the reaction TiCpCl3* → TiCpCl2* + Cl* on Al-terminated γ-TiAl(110) precovered with 5.8 C2H5 per nm², 1.37 nm² cell by RPBE//rev-vdW-DF2 (remark: the surface itself rearranges; the layer rearranges into a higher form than its reference, and a lower one may exist; may include a further rebuilding of the surface; a lower path, on which other bonds change too, may exist; it binds differently on the clean surface; the clean surface's value is doubtful) => ΔE_TS relative to the clean surface (gas-phase reference for both) 2.29 eV
Ni at the coincidence interface of Mo(110) with Al-terminated α-Al2O3(0001), most stable site, one solute atom per 0.77 nm², matched at 11:4 surface cells, rotated by 7.1°, Al2O3 strained by 2.4% and -3.9% by r2SCAN (remark: an idealized interface, with no sites tried inside the Al2O3) => distance from the Ni solute to the nearest O atom 1.99 Å, distance from the Ni solute to the nearest Mo atom 2.37 Å, distance from the Ni solute to the nearest Al atom 2.37 Å, q_Bader of the Ni solute -0.67 e, V_Voronoi of the Ni solute 13.6 Å3
wurtzite GaN in P63mc, Al on Ga's site next to Li on Ga's site, net spin 2 μB at charge 0 and 1 μB at charge -1 by HSE06 (remark: the carrier changes its orbital on the way; from an extrapolated curve; such barriers missed their lab check, and real ones can be far lower) => Marcus activation energy for electron capture by the defect in charge state 0 1.80 eV, classical h⁺ capture barrier (CCD curve crossing, q_initial = -1) 0.01 eV, Marcus barrier for hole capture in charge state -1 0.00 eV
alpha-Al2O3 in R-3c, C on Al's site next to Y on Al's site, charge +1, atom: C with 3 O at 1.30 Å and 1 Y at 3.12 Å, part of the defect by r2SCAN ΔSCF (remark: such values missed their lab check) => C 1s BE shift due to initial-state effects, relative to the C-on-Al defect at q = +1 0.06 eV